compound  case  method  remark  QTAIM charge of the reacting Ir atom in the transition state [e]  QTAIM charge of the reacting F atom in the transition state [e]
Ir(111) with 1.0 F per nm² on its terrace  etch step *IrF3 + *F → IrF4(g) (the Ir is an adatom, and takes F from the terrace), 1.02 nm² cell  r²SCAN+rVV10  a structure isn't fully relaxed  1.34  -0.58